First-principles data

- Eu2BiS4 (Pnma): r2SCAN saturation magnetic polarisation Js 0.88 T, degree of spin polarisation at the Fermi energy 100 %
- Mg2YLa (P4/mmm, no. 123): r2SCAN Re(ε) at 633 nm -7.4, dielectric loss factor ε″ at 633 nm wavelength 18